Computed values

According to r2SCAN+rVV10, the band of the Si-O stretch of O bonded to Hf and Si (one mode per cell) at the reacting site after the step HfCl4 → HfCl3* + Cl* on siloxane-terminated α-quartz SiO₂(0001) (supercell cross-section 1.4 nm²) (remark: not checked against measurements; the product may have lower forms) has an IIR per cell (E ⊥ surface) of 210 km/mol.